{"compound": "Co", "space_group": "No. 225", "system": "step along [011] on the (100) surface, obtained from the unreconstructed stepped (7 -1 1) surface with single-layer steps and 8.6 Å terraces", "method": "LDA on rescaled PBEsol geometries", "remark": "such dipoles came out smaller than the few measured ones", "step dipole moment per period (positive if it lowers the work function) [D]": 0.070}